First-principles data

1. hydroxylated (101) face of α-cristobalite SiO2 with 4.9 OH nm⁻² present as single silanols, band of the O-H stretch of weakly hydrogen-bonded OH bonded to Si (the higher in wavenumber of 2 such; 3 modes per cell) at the reacting site before the step O-H* + HfI4 → O-HfI3* + HI, cell area 1.6 nm²: r2SCAN+rVV10 (remark: such values missed their lab check in r2SCAN+rVV10) intensity-weighted band centre (harmonic) 3772 cm^-1, harmonic vibrational frequency upon H-to-D isotopic substitution 2747 cm^-1